Computed values

* pristine W(110) compared with an amorphous Si3N4 surface carrying 4.3 NH2 and 4.3 NH groups per nm², initial uptake of MoCl5 after the inhibitor pyrrole (100 Pa; a layer with a one-molecule gap in each cell wherever it stays), at 10 Pa precursor: transition-state theory on optB88-vdW//r2SCAN+rVV10 (no better than guessing on published processes) (remark: r2SCAN+rVV10 missed its lab check on sticking probabilities; first steps on ideal surfaces, not a film's selectivity; one patch of a glass that a learned potential made; the slab has a lower form; this approach missed its lab check on selectivity; uptake on Si3N4 is rough; uptake on W(110) is rough) log10 of the uptake rate on W(110) over that on Si3N4 (250 °C) 0.0, log10 of the uptake rate on W(110) over that on Si3N4 (400 °C) 0.0